Calculated properties

orthorhombic HfSe₂ (Pnma) by HSE06 hybrid DFT -> theoretical density 9.116 g/cm³, nearest-neighbor distance averaged over all atoms 2.753 Å, lattice parameter a 7.118 Å, b 3.994 Å, c 8.622 Å, average distance from the Se site to its first coordination shell 2.770 Å [experiment: HfSe2 (P-3m1): density = 7.46 g/cm³]
cubic V₆RhGa (Pm3̄), ε_biax = -2.25% in the (110) plane by r2SCAN meta-GGA -> theoretical density 7.589 g/cm³, nearest-neighbor distance averaged over all atoms 2.403 Å, smallest first-neighbour distance of gallium 2.617 Å, longest center-to-vertex distance in the Ga coordination polyhedron 2.686 Å, relative change in the (110) interplanar spacing 2.100 %